Simulation summary

[r2SCAN meta-GGA] Al3Mn4Si5 in C2: calculated smallest direct gap = 0.37 eV
[HSE06 hybrid DFT] BeSiB2N4 in Pmn21: calculated smallest direct gap = 6.59 eV, density = 3.41 g/cm³, E_hull (compound itself excluded from the hull) = 147 meV per atom
[HSE06 hybrid DFT] Ag3B5O9 in C2: calculated smallest direct gap = 3.82 eV, density = 4.53 g/cm³, E_hull (compound itself excluded from the hull) = 19 meV per atom
[HSE06 hybrid DFT] GaSbO4 in P21/c: calculated smallest direct gap = 3.10 eV